DFT results

Cr$_{2}$Pd$_{4}$AgAu intermetallic (space group I4/mmm, #139) | DFT-PBEsol | magnetization M 0.8 μB per atom
CrSn$_{2}$ intermetallic (space group Fddd, #70) | TASK (remark: not the ground state) | magnetization M 1.2 μB per atom
CoNiCu intermetallic (space group P4mm, #99), (110) surface, 6.9 Å thick film | DFT (r2SCAN) | magnetization M 0.9 μB per atom
ZrNbMn$_{4}$ intermetallic (space group P$\bar{3}$m1, #164) | DFT (r2SCAN) | magnetization M 1.7 μB per atom
FePt$_{4}$Pd intermetallic (space group P4/mmm, #123), (110) surface, 5.8 Å thick film | DFT (r2SCAN) | magnetization M 0.7 μB per atom
TiTaO4 (space group P2/c), (001) surface, 7.5 Å film | DFT (r2SCAN) | magnetization M 0.2 μB per atom
Mn2FeAl3 (space group P4/mmm) | DFT-PBEsol | magnetization M 0.7 μB per atom
copper tantalum oxide CuTa$_{2}$O$_{6}$ (space group Imm2, #44), (100) surface, 8.5 Å thick film | hybrid DFT (HSE06) | magnetization M 0.1 μB per atom
calcium lanthanum cobalt phosphide CaLaCo$_{4}$P$_{4}$ (space group P4/mmm, #123), (101) surface, 7.1 Å thick film | DFT (r2SCAN) | magnetization M 0.0 μB per atom
sodium iron phosphide NaFeP (space group P4/nmm, #129), (101) surface, 16.4 Å thick film | DFT-PBEsol | magnetization M 0.1 μB per atom
Rh2Ni3, (0001) film, about 10 Å thick ({111} on the underlying cubic axes), with Co for the outermost Ni | hybrid DFT (HSE06) | magnetization M 1.4 μB per atom
Fe$_{6}$SiGe$_{2}$ (space group P$\bar{6}$2m, #189), (10$\bar{1}$0) surface, 22.3 Å thick film | hybrid DFT (HSE06) | magnetization M 1.6 μB per atom
lanthanum scandium titanium oxide La$_{2}$ScTiO$_{6}$ (space group P2$_{1}$/c, #14), (010) surface, 5.7 Å thick film | r2SCAN+D3(BJ)-ATM | magnetization M 0.1 μB per atom
iron mercury oxide FeHgO (space group C2/m, #12), (100) surface, 4.3 Å thick film | DFT-PBEsol | magnetization M 1.0 μB per atom
TmNi₂P₂ (space group I4/mmm, No. 139) | DFT-PBEsol | magnetization M 0.3 μB per atom
rubidium cobalt nickel sulfide Rb$_{2}$Co$_{2}$NiS$_{4}$ (space group Fmmm, #69), (110) surface, 4.9 Å thick film | DFT-PBEsol | magnetization M 0.4 μB per atom
FeGaAl intermetallic (space group I4mm, #107), (110) surface, 10.7 Å thick film | DFT (LDA) | magnetization M 0.4 μB per atom
NiCu$_{3}$ intermetallic (space group P$\bar{6}$m2, #187) | DFT (r2SCAN) | magnetization M 0.1 μB per atom
IrNi$_{3}$ intermetallic (space group P4/mmm, #123), (110) surface, 7.3 Å thick film | DFT-PBEsol | magnetization M 0.4 μB per atom
Fe3SnGe (space group R-3m), (10-11) surface, 17.0 Å film | DFT (r2SCAN) | magnetization M 1.5 μB per atom
K2NiF4-type K$_{2}$CoF$_{4}$, (001) surface, 13.0 Å thick film | MS-B86bl | magnetization M 0.4 μB per atom
LaSm3N4 (space group Pm-3m) | r2SCAN+SOC | magnetization M 1.9 μB per atom
Sc$_{2}$Mn$_{2}$CoAl intermetallic (space group C2/m, #12) | optB86b-vdW | magnetization M 0.3 μB per atom
L12 Pd$_{3}$Fe | DFT (LDA) | magnetization M 1.0 μB per atom; vs measured: saturation moment per atom 1.09 μB (Cu3Au type, 0 K, ordered state)
nickel tin oxide Ni$_{2}$SnO$_{4}$ (space group Fd$\bar{3}$m, #227) | DFT (r2SCAN) | magnetization M 0.6 μB per atom
BaIrRhCu (space group R3m), (11-20) surface, 6.5 Å film | DFT-PBEsol | magnetization M 0.0 μB per atom
Sr$_{2}$MnO$_{3}$Cl (space group P4/nmm, #129), (100) surface, 7.7 Å thick film | hybrid DFT (HSE06) | magnetization M 0.6 μB per atom
Pr$_{2}$O$_{2}$S (space group P$\bar{3}$m1, #164) | hybrid DFT (HSE06) | magnetization M 0.8 μB per atom
nickel fluoride NiF$_{3}$, (11$\bar{2}$0) surface slab, slab thickness of about 10 Å | WC | magnetization M 0.3 μB per atom
tantalum iron telluride TaFeTe$_{2}$ (space group P3m1, #156), two-dimensional crystal, layer number N = 1 | DFT (LDA) | magnetization M 0.1 μB per atom
Ru$_{2}$CoNi intermetallic (space group P$\bar{6}$m2, #187), (11$\bar{2}$0) surface, 5.2 Å thick film | DFT-PBEsol | magnetization M 0.6 μB per atom
Pt3Ni, (100) film, about 8 Å thick, with Co for the outermost Ni | HISS (remark: doubtful: the cells may be in different spin or electronic states, so their differences needn't come from the stated change) | magnetization M 0.6 μB per atom